First-principles data

formula & symmetry & case & functional & remark & result \\
\hline
metal-ferroelectric-metal stack of (111)-oriented Pca2_1 Hf$_{0.5}$Zr$_{0.5}$O$_2$ and Si-terminated CoSi$_2$(111) at zero bias & - & abrupt-interface monodomain model, ordered alloy, film thickness of 6 cation sheets, CoSi$_2$ in the fluorite structure epitaxially strained to the film, P vs. cubic fluorite & PBEsol on r²SCAN+rVV10 geometries & the same calculation in HSE06 missed its lab check & electron barrier (interface that the polarization points away from) 1.24 eV; electron barrier (interface that the polarization points toward) 1.28 eV; hole barrier (interface that the polarization points away from) 2.81 eV; hole barrier (interface that the polarization points toward) 2.77 eV \\
surface reaction AlFI$_2$* → AlI$_2$* + F* on the Al-terminated γ-TiAl(110) surface & - & - & optB88-vdW//rev-vdW-DF2 & the same calculation in rev-vdW-DF2 missed its lab check & activation barrier from the adsorbed reactant 0.52 eV; energy of the transition state relative to the gas-phase reactant -1.83 eV \\
(110)-oriented MgF$_2$ surface & - & reaction MgBr* + F* + HBr(g) → MgBr2* + HF(g) at a top Mg atom (originally bonded to 5 F), 1.58 nm² surface cell & RPBE//r²SCAN+rVV10 & not checked against measurements; a state may be metastable & reaction energy of the ligand's uptake 0.63 eV \\
TaN(001)/a-SiO$_2$/TaN(001) MIM structure with 4.0 added oxygen atoms per nm² & - & mean line of the regular O atoms 3 to 5.5 Å from the metal in the amorphous SiO2 in a stack & PBEsol ΔSCF on r²SCAN geometries & one small model of the interface; the oxide's binding energies are probably too high & core-level O 1s binding energy (from the Fermi level, calibrated to one measured line) 532.52 eV \\
amorphous mixed oxide of indium, gallium and zinc in the atomic proportions 5:1:6 & - & O atom (of those within 4 Å) whose 1s level changes most at an O vacancy holding one H (charge +1) & r²SCAN ΔSCF & not checked against measurements; a learned potential made the glass; without the cell's charged background, about 0.2 eV higher per unit of positive charge; some sites include a lasting rearrangement of the glass & core-level O 1s binding-energy shift (relative to its element's mean in the defect-free film, mean over 12 sites) 0.11 eV; core-level O 1s binding-energy shift (relative to its element's mean in the defect-free film, lowest of 12 sites) -0.67 eV; core-level O 1s binding-energy shift (relative to its element's mean in the defect-free film, highest of 12 sites) 0.78 eV \\
Pd$_3$B & Pnma & r²SCAN geometry, c < a < b setting & LAK & - & mean Fermi velocity 5.63 ×10⁵ m/s \\
reaction NH* + O* → OH* + N* on N-terminated ε-TaN(10-11) & - & - & r²SCAN+rVV10//rev-vdW-DF2 & the same calculation in rev-vdW-DF2 missed its lab check; a much lower path may exist & activation barrier from the separately adsorbed reactants 2.16 eV \\
CH$_3$NH(a) → CH$_2$NH(a) + H(a) on the Si-terminated (111) face of TiSi$_2$, Strukturbericht C54 & - & - & optB88-vdW//rev-vdW-DF2 & the same calculation in rev-vdW-DF2 missed its lab check & activation barrier from the adsorbed reactant 1.36 eV \\